- TiSi2 (space group Cmcm), Co on Ti's site: r²SCAN Bader charge of Co -0.52 e, magnetic moment of Co 0 μB, relaxation volume -2.5 Å³, shortest Co-Si distance 2.22 Å
- Co_i in amorphous Ge2As3Se5, q = 0, average of the lowest-energy sites of the cells: r²SCAN (remark: a learned potential made the glass; the guest binds to a flaw of the glass in some cells) Bader charge of Co 0.41 e, net spin moment 1 μB
- clean Co(0001), surface Co atom (bonded to 9 Co, and to 2 C of the adsorbate; 0.2 Å above the adsorbate-free surface's top heavy atom) beside intact adsorbed Mo(C6H6)2, adsorbed at an areal density of 1.19/nm²: r²SCAN on r²SCAN+rVV10 geometries (remark: partly dissociated, with a bond stretched by over 18%) Bader charge of Co (ground state) 0.14 e, Bader charge of Co (with the core hole, counting its charge) 0.02 e, local spin moment of Co (ground state) 1.65 μB, local spin moment of Co (with the core hole) 0.33 μB